Q: What does DFT-HSE06 give for CaAgZnSi2 in I-4m2 (+3% biaxial strain in the (001) plane, other dimensions held)?
A: The electronic density of states near the Fermi level (within about 0.2 eV) is 0.163 states/eV per atom, the elastic strain energy is 17.04 meV atom⁻¹ and the average of the two in-plane principal stresses (tension taken as positive) is 4.498 GPa.

Task: estimate the optB88-vdW result for CaCuP in P6_3/mmc (remark: doubtful: the average over energy may be far from the value at the Fermi level itself, and can even change the other way).
Answer: electronic density of states near the Fermi level (within about 0.2 eV) 0.092 states/eV per atom